RuO4 adsorbed on Ru(0001), with a full layer of H in fcc hollows (coverage 0.99 per nm², reacted: RuO4H (with H from the surface, on Ru)) was studied in vdW-DF2 (remark: not checked against measurements; other products may be lower), where its reactive chemisorption energy, gas-phase reference (negative = exothermic) equals -1.91 eV. Within LAK on r²SCAN geometries, a Zn atom (neighbours O at 1.87, 1.90 and 1.92 Å; nearest metal Ga at 3.15 Å; 2.96 Å from the defect) at an O vacancy (charge +2; the missing O was bonded to 1 In and 2 Zn; nearest metals Zn at 2.2 Å, In at 2.4 Å, Zn at 3.0 Å, Ga at 3.1 Å and Ga at 3.2 Å) in low-density a-InGaZnO$_4$ model with ρ = 5.24 g·cm⁻³ (remark: such values missed their lab check; a learned potential made the glass) is found to have a ⁶⁷Zn quadrupole coupling constant (C_Q) of 54.0 MHz and a quadrupole asymmetry parameter η of 0.14. Within transition-state theory on PBEsol with r²SCAN+rVV10's prefactor, a single Ru adatom on one layer of pseudomorphic Pt on Ir(111) (remark: not checked against measurements; the added element's arrangement is assumed; only a scale, as the barrier is under 3 kT) is found to have an adatom hop rate per path along the easy diffusion direction at 400 °C of 9.9e+10 s⁻¹. Within r²SCAN+rVV10, H$_2$S on clean RuO$_2$(110) (undissociated, 0.85 molecules/nm²) (remark: this method missed its lab check; the slab's magnetism is unchecked; the slab's magnetism is probably much exaggerated; at best metastable, as a reacted form is lower in r2SCAN+rVV10) is found to have an adsorption energy E$_{ads}$ (negative = exothermic) of -1.39 eV. F adsorbed on Cu(111) (2.0 F/nm², most stable site) was studied in BEEF-vdW on rescaled rev-vdW-DF2 geometries (remark: the same calculation in rev-vdW-DF2 missed its lab check on pure metals), where its adsorption energy (F taken from gaseous HF minus ½ H2, negative if exothermic) equals -0.29 eV. Within PBEsol (partly with r²SCAN force constants) + T-matrix and Boltzmann transport, interstitial H ($\mathrm{H_{i}}$) in bromellite (BeO) (defects of charge +1 at 1 × 10²⁰ cm⁻³, no scattering by free electrons or holes) (remark: the same calculation in r2SCAN missed its lab check on dopants that give free carriers; the defect's scattering is probably a little low; rough, as an atom is too loosely held to be harmonic) is found to have a lattice thermal conductivity perpendicular to the c axis at 300 K of 178 W/mK and a lattice thermal conductivity along the c axis at 300 K of 167 W/mK. Within DFT (r2SCAN), Ga$_{0.75}$Sc$_{0.25}$N:B (12.5 cat%), layered hexagonal structure with the layers fixed flat (no applied stress, one SQS realization with cell contents Ga$_{30}$Sc$_{12}$B$_6$N$_{48}$) (remark: not checked against measurements) is found to have a unit-cell parameter a of 3.302 Å and a c lattice parameter of 4.814 Å. Within r²SCAN+rVV10, tetragonal (P42/nmc) HfO2 with Gd on 12.5% of the cation sites, Si on 6.25% of the cation sites and compensating vacancies on 3.12% of the O sites (stress-free, one quasi-random Hf26Gd4Si2O62 cell) (remark: the tetragonal cell is distorted, and is tetragonal only on average) is found to have an effective coordination number (ECN) of O of 3.1 and a mean bond distance of O to its bonded neighbours of 2.084 Å. Within harmonic transition-state theory on rev-vdW-DF2, the elementary step Ta(NH$_2$)F$_4$(ad) → TaF$_4$(ad) + NH$_2$(ad) on ε-TaN(10$\bar{1}$1) terminated by N atoms (remark: this method missed its lab check on barriers; an earlier saddle may be higher) is found to have a log10 of the forward rate constant in s⁻¹ at 200 °C of 7.9, a log10 of the forward rate constant in s⁻¹ at 300 °C of 8.9, a log10 of the forward rate constant in s⁻¹ at 400 °C of 9.6 and a common logarithm of the rate constant of the back reaction in s⁻¹ per site, at 300 °C and unit coverages of 2.6. Within ωB97X-D3(BJ), gaseous TiCl2(OH)⁻ (triplet, anion of: dichloro(hydroxo)titanium) (remark: a structure keeps a stray imaginary mode) is found to have a distance between the central Ti atom and a coordinating Cl atom of 2.374 Å, a distance between the titanium and oxygen atoms of 1.863 Å, an angle between two Ti–Cl bonds of 112 deg and a Cl–Ti–O angle of 124 deg. Within LDA on r²SCAN geometries, the (11$\bar{2}$0) prismatic stacking fault in GaP (P6$_3$mc) (R = 1/2[1$\bar{1}$01]) (remark: not checked against measurements) is found to have a planar fault energy of 539 mJ/m². Within r²SCAN+rVV10, the reaction BH3(g) → BH2* + H* (dissociative adsorption; BH2 goes to the Ge atom and H to the Si atom) at the two atoms of one dimer (bare Ge and bare Si) on clean Ge(001)-(2×1) surface (2.56 nm² simulation cell) (remark: not checked against measurements) is found to have an adsorption energy prior to reaction, negative for binding of -1.80 eV.